First-principles data

| crystal | space group | method | result |
|---|---|---|---|
| Mo7 N16 Re1 V4 | Pmm2, orthorhombic | DFT (PBEsol) | formation energy per atom -0.69 eV/atom |
| Co4 Li1 Mn5 N20 Si10 | I-4, tetragonal | DFT (r2SCAN) | compression modulus 197 GPa |